LDA predicts that (Al + Ta)-doped rutile TiO2 (8-f.u. cell, Ti sites substituted with 2 Al and 2 Ta) (lowest arrangement found, stress-free, space group Imma, the ideal rutile cell's axes a ≤ b) (remark: the same calculation in r2SCAN+rVV10 missed its lab check; undoped rutile TiO2 comes out much too soft) has an ω_soft (E ∥ a) of 110 cm-1, a frequency of the soft mode polarized along b of 110 cm-1, a frequency of the c-polarised soft phonon of 125 cm-1, a soft-mode share of the a-axis lattice permittivity of 0.48, a proportion of the ionic dielectric response along b arising from the soft phonon of 0.48 and a soft-mode share of the c-axis lattice permittivity of 0.53.
LDA predicts that TiO2 in the rutile structure with Zr occupying 1 of the Ti sites in 8 formula units ((101) film clamped to the lattice of IrO2, space group P-1, the ideal rutile cell's axes) (remark: the same calculation in r2SCAN+rVV10 missed its lab check; for one orientation of the dopants; its symmetry isn't settled; r2SCAN+rVV10 missed a lab check of how strain shifts anatase's soft mode; undoped rutile TiO2 comes out much too soft) has an ω_soft (E ∥ a) of 2 cm-1, a frequency of the soft mode polarized along b of 2 cm-1, a frequency of the c-polarised soft phonon of 2 cm-1, a soft-mode share of the a-axis lattice permittivity of 0.88, a proportion of the ionic dielectric response along b arising from the soft phonon of 0.27 and a soft-mode share of the c-axis lattice permittivity of 0.30.